CaZnSeTe [R3m]
functional: PBEsol
a-axis length: 4.102 angstrom
c-axis lattice parameter: 20.13 angstrom
density: 5.299 g/cm^3
average nearest-neighbor distance ⟨d_NN⟩: 2.811 angstrom
shortest Zn–neighbor distance in the first coordination shell: 2.778 angstrom
d_max from Zn to its first coordination shell: 2.807 angstrom

C2Hf5N3 [I4/mmm]
functional: PBEsol
a-axis length: 3.208 angstrom
c-axis lattice parameter: 22.72 angstrom
density: 13.62 g/cm^3
average nearest-neighbor distance ⟨d_NN⟩: 2.241 angstrom
shortest C–neighbor distance in the first coordination shell: 2.225 angstrom
d_max from C to its first coordination shell: 2.299 angstrom

Al2GaInO6 [R3], +0.8% biaxial strain in the (0001) plane
functional: PBE
a-axis length: 5.124 angstrom
c-axis lattice parameter: 13.51 angstrom
density: 5.426 g/cm^3
average nearest-neighbor distance ⟨d_NN⟩: 1.947 angstrom
shortest In–neighbor distance in the first coordination shell: 2.106 angstrom
d_max from In to its first coordination shell: 2.297 angstrom

H6ZnZr [R-3m], at 20 GPa
functional: PBEsol
a-axis length: 3.205 angstrom
c-axis lattice parameter: 15.60 angstrom
density: 5.840 g/cm^3
average nearest-neighbor distance ⟨d_NN⟩: 1.817 angstrom

HfZrSe4 [P-4m2], at 2 GPa
functional: PBEsol
a-axis length: 4.543 angstrom
c-axis lattice parameter: 6.566 angstrom
density: 7.176 g/cm^3
average nearest-neighbor distance ⟨d_NN⟩: 2.648 angstrom
shortest Se–neighbor distance in the first coordination shell: 2.643 angstrom
d_max from Se to its first coordination shell: 3.304 angstrom

FeGaMo [I4mm], +3.6% uniaxial strain along [001]
functional: PBEsol
remark: doubtful
a-axis length: 2.796 angstrom
c-axis lattice parameter: 10.02 angstrom
density: 9.396 g/cm^3
average nearest-neighbor distance ⟨d_NN⟩: 2.502 angstrom
shortest Ga–neighbor distance in the first coordination shell: 2.485 angstrom
d_max from Ga to its first coordination shell: 3.096 angstrom

Mn3AgN [P-4m2]
functional: PBEsol
a-axis length: 3.909 angstrom
c-axis lattice parameter: 3.791 angstrom
density: 8.219 g/cm^3
average nearest-neighbor distance ⟨d_NN⟩: 2.075 angstrom
shortest Ag–neighbor distance in the first coordination shell: 2.674 angstrom
d_max from Ag to its first coordination shell: 2.772 angstrom

Li2TiF6 [P42/mnm]
functional: PBE
a-axis length: 4.719 angstrom
c-axis lattice parameter: 9.059 angstrom
density: 2.894 g/cm^3
average nearest-neighbor distance ⟨d_NN⟩: 1.926 angstrom
shortest Li–neighbor distance in the first coordination shell: 2.048 angstrom
d_max from Li to its first coordination shell: 2.120 angstrom
experimental value: a = 4.63 Å (trirutile)

Fe5La3O14Sn [P321]
functional: PBE+U
a-axis length: 8.338 angstrom
c-axis lattice parameter: 5.318 angstrom

Ni4SiGe3 [Pm]
functional: r2SCAN
a-axis length: 5.287 angstrom
b-axis length: 3.396 angstrom
c-axis lattice parameter: 5.763 angstrom
density: 7.714 g/cm^3
average nearest-neighbor distance ⟨d_NN⟩: 2.310 angstrom
conventional unit-cell parameter β: 90.02 degrees

CdSnO3 [R32]
functional: PBEsol
a-axis length: 5.581 angstrom
c-axis lattice parameter: 14.42 angstrom
density: 7.151 g/cm^3
average nearest-neighbor distance ⟨d_NN⟩: 2.115 angstrom
experimental value: CdSnO3 (perovskite type, Pnma): density 7.615 g/cm³ (X-ray cell volume)

cobalt dichloride, two-dimensional (2D) nanosheet
functional: PBE
a-axis length: 3.550 angstrom
average nearest-neighbor distance ⟨d_NN⟩: 2.442 angstrom
out-of-plane distance between the outermost atoms: 2.655 angstrom
shortest Cl–neighbor distance in the first coordination shell: 2.442 angstrom
d_max from Cl to its first coordination shell: 2.442 angstrom